Calculated properties

DD-RSH-CAM run on zinc-blende gallium phosphide, chromium on the gallium site (remark: a charge may not be stable; this method missed its lab check) finished: upper limit of the stable charge-state range = 1 e, lowest stable charge state = -2 e
DFT-HSE06 run on bixbyite indium oxide, ruthenium on the indium site, Wyckoff 8a site, 6-fold coordinated by O, mean neighbour distance 2.18 Å (remark: a charge may not be stable; the carriers may be the host's own) finished: upper limit of the stable charge-state range = 3 e
r2SCAN with HSE06 band edges run on orthorhombic ZrO2 (zirconia) (space group Pca2_1, No. 29), phosphorus on the zirconium site (remark: this method missed its lab check) finished: upper limit of the stable charge-state range = 1 e, lowest stable charge state = -1 e
DD-RSH-CAM run on rhombohedral aluminum fluoride, carbon on the aluminum site (remark: this method missed its lab check) finished: upper limit of the stable charge-state range = 1 e, lowest stable charge state = -3 e
r2SCAN with HSE06 band edges run on HfO2 (space group Pca21), Ba on Hf's site (remark: a further charge may be stable) finished: upper limit of the stable charge-state range = 0.00 e, lowest stable charge state = -2 e
r2SCAN+rVV10 with HSE06 band edges run on h-boron nitride (space group P6_3/mmc, No. 194), interstitial arsenic (remark: a lower state may be missing; a charge may not be stable; a further charge may be stable) finished: upper limit of the stable charge-state range = 3 e
DD-RSH-CAM run on zinc-blende BP (space group F-43m), La on B's site finished: upper limit of the stable charge-state range = 1 e, lowest stable charge state = 0.00 e